Simulation summary

We ran rev-vdW-DF2 on r2SCAN+rVV10 geometries on one Na atom on free-standing pristine monolayer 1H-MoS2, at 6% biaxial tension (remark: not checked against measurements) and found that its penetration barrier through the sheet from the landing site is 4.38 eV.
When the insertion reaction SiCl(CH3)3 + SiCl2 → CH3Si(CH3)2SiCl3 in the gas phase is calculated with ωB97X-D3(BJ), the distance between the Si and Cl atoms of the reacting bond in the first reactant is 2.08 Å, the Mayer bond order of the reacting Si-Cl bond in the first reactant is 1.09 and the net charge on the Si atom in reactant 1 by Hirshfeld partitioning is 0.39 e.
When the reaction Al* + 3 F* + 2 pyridine(g) → Al vacancy + AlF3(py)2(g) (py = pyridine) at a top Al atom (originally bonded to 5 F) on 5-coordinate surface site on α-AlF3(01-12) (1.92 nm² cell) is calculated with rev-vdW-DF2//r2SCAN+rVV10 (remark: not checked against measurements), the ΔE_rxn per atom removed (overall reaction) is 2.16 eV.
When the reaction Ru(dmpd)* → Ru(CH3C(CH)CHC(CH2)CH3)* + H* on Ru(10-15) (dmpd: 2,4-dimethylpentadienyl) is calculated with optB88-vdW//rev-vdW-DF2 (remark: the same calculation in rev-vdW-DF2 missed its lab check), the E_a from the adsorbed reactant is 0.97 eV.
We ran HSE06 ΔSCF on a Zn atom (bonded to 4 O at 1.93 to 2.16 Å; 2.2 Å from the defect's centre; 6.8 Å into the amorphous InGaZnO4 from the interface) at an O vacancy (charge 0; 6.5 Å into the amorphous InGaZnO4 from the interface) in a stack of a-HfO2/a-InGaZnO4 stack (remark: atoms' shifts narrowly missed their lab check; one small model of the interface) and found that its ΔE_B(Zn 2p) referenced to the average line position inside the a-InGaZnO4 layer without the defect is 0.46 eV.
We ran PBEsol on r2SCAN geometries on interstitially incorporated Al in amorphous Ru50Ti50 (relaxed from the largest voids, mean over sites) (remark: the same calculation in r2SCAN missed its lab check; a learned potential made the glass; other atoms move most in some hops; some hops don't start from their lowest state; the glass settled further at some sites; single hops understate the barrier to diffusion) and found that its lowest single-hop migration barrier is 1.43 eV.
We ran rev-vdW-DF2 on SiH2Cl2 adsorbed at the (011) face of PtSi with Si termination (axis convention b < a < c) (remark: this method missed its lab check) and found that its adsorption energy (negative values indicate binding) is -0.36 eV and its ΔE_form with HCl, SiH4 and H2 gases as the energy reference is -1.95 eV.
When the gas-phase dissociative electron attachment e⁻ + RuOI2 → RuOI + I⁻ is calculated with PBE0-D3(BJ)//ωB97X-D3(BJ) (remark: not checked against measurements; a ground state's spin is unsure), the minimum energy thermochemically required for the reaction at 0 K is -0.55 eV.